monoclinic Ta3MoNi2B4(001) surface [#8] by RPBE => adsorption energy of O by RPBE -1.76 eV